Calculated properties

compound & space group & functional & zero-frequency electronic refractive index & ε$_∞$ & RI at 589 nm & optical anisotropy Δn in the long-wavelength limit & birefringence at a wavelength of 589 nm & threshold energy for direct absorption of 1 per micrometer [eV] \\
\hline
Ag$_2$PdGaF$_6$ (silver palladium gallium fluoride) & P-1, no. 2 & r2SCAN shifted to the HSE06 gap & 1.86 & 3.48 & 1.98 & 0.243 & 0.371 & 2.52 \\